- BeVN2 in #194: DFT-PBEsol ΔE_f -0.94 eV atom⁻¹
- FePtNi2 in #164: AM05 ΔE_f 0.00 eV atom⁻¹
- beta-NiZn in Pm-3m: MACE-MPA-0 (machine-learned potential) ΔE_f -0.24 eV atom⁻¹
- MgRhGe3 in #107: DFT-PBEsol ΔE_f -0.25 eV atom⁻¹
- Al2SeTe2 in #166: PBE+D3(BJ) ΔE_f -0.43 eV atom⁻¹
- ThSi in #194, started as NiAs type: DFT-PBEsol ΔE_f -0.32 eV atom⁻¹ [experimental value: ThSi (Pnma): formation enthalpy -126 kJ/mol (298 K)]
- InAl5P6 in #157: DFT-PBE ΔE_f -0.56 eV atom⁻¹
- ScB4N5 in #160: DFT (LDA) (remark: doubtful: it includes the strain energy of another functional's geometry) ΔE_f -1.26 eV atom⁻¹
- Cs2La2Sb2O in #44: MACE-MPA-0 (machine-learned potential) ΔE_f -1.11 eV atom⁻¹
- TiV2NbS8 in #6: DFT-r2SCAN (remark: doubtful: it includes the strain energy of another functional's geometry) ΔE_f -0.97 eV atom⁻¹
- TaWCrC in #156: rSCAN (remark: doubtful: it includes the strain energy of another functional's geometry) ΔE_f 0.12 eV atom⁻¹
- ordered PbHgS1.5Se0.5 in #156: DFT-PBEsol ΔE_f -0.24 eV atom⁻¹
- Pt6GeSi2 in P31m: MACE-MPA-0 (machine-learned potential) ΔE_f -0.51 eV atom⁻¹
- Na6LiAgS4 in #12: DFT-PBEsol ΔE_f -0.96 eV atom⁻¹
- Li2BiNbO6 in #146: DFT-r2SCAN (remark: doubtful: it includes the strain energy of another functional's geometry) ΔE_f -2.01 eV atom⁻¹
- ordered Rb0.5Li0.5HO in #6: r2SCAN+D3(BJ) (remark: doubtful: it includes the strain energy of another functional's geometry) ΔE_f -1.50 eV atom⁻¹
- Ge2SSe in R-3m: PW91 ΔE_f -0.28 eV atom⁻¹
- ordered HgS0.8Se0.2 in #160: DFT-PBEsol ΔE_f -0.18 eV atom⁻¹
- Pb3STe2 in #139: DFT-PBEsol ΔE_f -0.38 eV atom⁻¹
- ordered Hg0.75Zn0.25 in #221: DFT-PBEsol ΔE_f 0.09 eV atom⁻¹
- Zn5S4Se in R3m: DFT-PBE ΔE_f -0.78 eV atom⁻¹
- Ni3Au3Sn2 in #6: DFT-PBEsol (remark: doubtful: it includes the strain energy of another functional's geometry) ΔE_f -0.06 eV atom⁻¹
- MgSiN2 in #187: DFT-PBEsol (remark: doubtful) ΔE_f -0.59 eV atom⁻¹
- Sr2TiSnO6 in #38: DFT-r2SCAN (remark: doubtful: it includes the strain energy of another functional's geometry) ΔE_f -2.99 eV atom⁻¹
- Na2FeGe2O6 in Fdd2: PBE+U ΔE_f -2.04 eV atom⁻¹
- rock-salt HfN in Fm-3m: DFT-r2SCAN ΔE_f -1.99 eV atom⁻¹ [experimental value: formation enthalpy -369.3 kJ/mol (298 K)]
- ZrSi5N8 in #6: DFT-PBE ΔE_f -0.99 eV atom⁻¹
- SmCoIn3 in #123: DFT-PBE ΔE_f -0.22 eV atom⁻¹
- Be3Ga in #187: DFT-PBE (remark: doubtful: it includes the strain energy of another functional's geometry) ΔE_f 0.37 eV atom⁻¹
- Ba2TaSnO6 in #123: DFT-r2SCAN (remark: doubtful: it includes the strain energy of another functional's geometry) ΔE_f -2.82 eV atom⁻¹
- Nd3Pr2Mn19B6 in #191: DFT-PBE ΔE_f -0.09 eV atom⁻¹
- Na2LaNdO4 in #119: DFT-PBEsol ΔE_f -2.73 eV atom⁻¹